r2SCAN predicts that a hafnium atom occupying a silicon lattice site (Hf_{Si}) in beta-silicon nitride (q = -2) has a distance from Hf to N (the 2 nearest N) of 2.00 Å, a stretching force constant between Hf and N (the 2 nearest N) of 17.0 eV/Å², a distance from Hf to N (the 3rd nearest N) of 2.04 Å, a stretching force constant between Hf and N (the 3rd nearest N) of 16.2 eV/Å², a distance from Hf to N (the 4th nearest N) of 2.10 Å and a stretching force constant between Hf and N (the 4th nearest N) of 10.6 eV/Å².